Calculated properties

According to r²SCAN, YCuSi2 (Cmcm) has a modulus of elasticity in shear of 70 GPa and a Young's modulus (Y) of 174 GPa.
At the GGA-PBEsol level, NiAs-type VP (P63/mmc) shows a modulus of elasticity in shear of 112 GPa and a Young's modulus (Y) of 280 GPa.
According to r²SCAN, RbNbO3 (C2/m) has a modulus of elasticity in shear of 22 GPa and a Young's modulus (Y) of 60 GPa.
At the r²SCAN level, rhombohedral RbBO2 (R-3c) shows a modulus of elasticity in shear of 12 GPa and a Young's modulus (Y) of 33 GPa.